crystal	symmetry	system	theory	remark	result
dissociation of gaseous AlCl into Al and Cl atoms	-	-	B2GP-PLYP-D3(BJ)//ωB97X-D3(BJ)	not checked against measurements	BDE at 0 K 5.15 eV
pair of neutral Ga and Au atoms in vacuum	-	head-on approach along the lowest potential curve found, at the stated c.m. energy	scalar-relativistic PBE0	not checked against measurements	r_min(E = 1000 eV) 0.672 angstrom; r_min(E = 3000 eV) 0.4968 angstrom
amorphous In-Ga oxide (In:Ga = 1:1)	-	O atom (bonded to 2 In and 1 Ga; 2.35 Å from the defect) at an O vacancy (charge 0; the missing O was bonded to 1 In and 3 Ga; nearest metals In at 1.5 Å, Ga at 1.6 Å, Ga at 2.7 Å, Ga at 2.7 Å and Ga at 3.1 Å)	r2SCAN meta-GGA	not checked against measurements; a learned potential made the glass; includes a lasting rearrangement of the glass; with the core hole its sign may differ	initial-state O 1s core-level binding energy shift relative to the O average in the defect-free film -0.15 eV; O 1s binding energy shift in the initial-state approximation, relative to the same atom without the defect 0.14 eV
MoSi₂	I4/mmm	P randomly substituted for Si, 3.2 defects per 100 lattice sites, i.e. 5% of the Si sublattice, static lattice, directionally averaged	LDA + Kubo-Greenwood on PBEsol geometries	not checked against measurements; over 15% unsure, as the sampled cells differ; the extrapolation to zero broadening is over 20% unsure; unreliable and perhaps mostly an artifact, as the method gives even the perfect crystal a sizable resistivity; the host has few or slow carriers, so it may be off severalfold	ρ0 12.1 uOhm cm; residual resistivity per unit defect concentration 3.8 μΩ cm per % of sites
Ir	Fm3̄m	relaxed [100] tensile loading at a fixed hydrostatic pressure of −2 GPa, stress and strain measured from equilibrium at that pressure	GGA-PBEsol	-	tensile stress (true) at 1% extension 4.86 GPa; tensile stress (true) at 2.5% extension 11.9 GPa; tensile stress (true) at 5% extension 22.5 GPa; tensile stress (true) at 7.5% extension 31.6 GPa; tensile stress (true) at 10% extension 38.9 GPa
P42/nmc HfO₂ with 75 cation% Zr layered plane by plane into adjacent cation planes normal to the polar phase's b-axis	-	Zr₂₄Hf₈O₆₄ supercell, zero stress	r2SCAN+rVV10	not checked against measurements	direction-averaged optical permittivity 5.02
HfF₄(100) plus one HfF₄ unit	-	reaction Hf* + 4 F* + H(Me2amd)(g) → HfF3(Me2amd)(g) + HF(g) (Me2amd = N,N'-dimethylacetamidinate) at the added Hf atom (originally bonded to 6 F), surface unit cell of 1.52 nm²	HSE06-D3(BJ)//r2SCAN+rVV10	r2SCAN+rVV10 missed its lab check on which materials etch	overall reaction energy per atom removed 1.83 eV
otherwise H-terminated Si(001)-(2×1)	-	reaction Si2H6(g) → SiH3* + SiH3* (dissociative adsorption; SiH3 goes to the P atom and SiH3 to the Si atom) at the two atoms of one dimer (bare Si and bare P), surface cell area 2.36 nm²	RPBE//r2SCAN+rVV10	not checked against measurements	E_ads before reaction (negative = bound) 0.36 eV; reaction energy ΔE, separated reactants → product -0.08 eV
ScAl7N8	Cm	Be on Al's site, an ordered alloy, on the 2a site with 4 N neighbours at a mean 1.91 Å	r2SCAN with HSE06 band edges + a polaron self-interaction correction	such peaks were too low in GaN; this method missed its lab check on levels	emission peak energy for radiative electron capture in charge state 0 2.97 eV
amorphous InZnO_x (In/Zn = 2/1)	-	O atom (bonded to 2 In and 2 Zn; 3.92 Å from the defect) at an O vacancy (charge 0; the missing O was bonded to 2 In and 2 Zn; nearest metals In at 1.7 Å, Zn at 2.2 Å, In at 2.4 Å, Zn at 2.6 Å and Zn at 3.3 Å)	HSE06 on r2SCAN geometries	such values missed their lab check; a learned potential made the glass	nuclear quadrupole coupling constant C_Q of ¹⁷O 2.13 MHz
the reaction acac* + CH3CH2OH* → Hacac* + CH3CH2O* on Co(0001)	-	Hacac: acetylacetone (enol), acac: acetylacetonate	harmonic transition-state theory on rev-vdW-DF2	this method missed its lab check on barriers	200 °C forward rate constant per site at unit coverages, log10(k/s⁻¹) 11.3; 300 °C forward rate constant per site at unit coverages, log10(k/s⁻¹) 11.4; 400 °C forward rate constant per site at unit coverages, log10(k/s⁻¹) 11.5; log10(k_rev/s⁻¹) at 300 °C, per site at unit coverages 10.7
wurtzite Al₀.₆₇Sc₀.₃₃N with Ca on 12.5% of the cation sites and compensating vacancies on 4.17% of the N sites	-	zero stress, one Al₂₆Sc₁₆Ca₆N₄₆ special quasirandom structure (SQS)	HSE06 hybrid DFT	this method missed its lab check	calculated band gap (counting any defect levels) 2.78 eV
4H-SiC	-	Mg(Si) defect, substitutional site 2a, coordination number 4 with C ligands, mean bond length at the site 1.88 Å	r2SCAN with HSE06 band edges	a lower state may be missing; a further charge may be stable	maximum stable charge state, q_max 0.00 e; lowest stable defect charge state -2 e
rs-Al₀.₇₅Sc₀.₂₅N with 8.33 cation% La	-	zero stress, one Al₃₂Sc₁₂La₄N₄₈ special quasirandom structure (SQS)	GGA-PBEsol	the same calculation in r2SCAN+rVV10 missed its lab check	E − Ewz 199.0 meV per formula unit
amorphous TiO₂ film surface with an areal OH density of 4.1/nm²	-	reaction MoO2(acac)2 → MoO2(acac)* + acac* (MoO2(acac)2 = bis(acetylacetonato)dioxomolybdenum), cell footprint 1.46 nm², gas pressure set to 10 Pa	transition-state theory on r2SCAN+rVV10	this method missed its lab check on sticking probabilities; a higher saddle may lie on the way; a lower, reacted state exists; an unconfirmed saddle; an upper limit; one patch of a glass that a learned potential made	Arrhenius Ea of the reaction from the adsorbed state at 250 °C 0.64 eV; log10 of the prefactor of the reaction from the adsorbed state in s⁻¹ at 250 °C 12.1; lg(k/s⁻¹) for the reaction starting from the adsorbed state, 250 °C 5.9; common logarithm of the rate coefficient for the reverse process (per second) at 250 °C 3.9; log10 of the site-normalised forward rate (s⁻¹) at 250 °C, reverse step neglected 4.1
HfO2	Pca21	Ta on Hf's site, net spin 2 μB at charge -1 and 1 μB at charge -2	HISS	one charge is never the lowest (negative U); such values missed their lab check	optical ionization energy (vertical) for electron detrapping from charge -2 2.61 eV; vertical emission energy for radiative hole capture at charge state -2 4.36 eV